Compound; Method; Remark; Rh–H bond length in the adsorbate [Å]
Rh(CH2CHCH2)3 adsorbed on Rh(100); rev-vdW-DF2; a bond is so stretched that an adsorbate may be little more than its pieces; 1.98